Calculated properties

## Si<sub>5</sub>GeP<sub>6</sub>, two-dimensional crystal
revTPSS results
ΔE<sub>mix</sub> vs. isostructural 2D GeP and 2D SiP: 5.145 meV/atom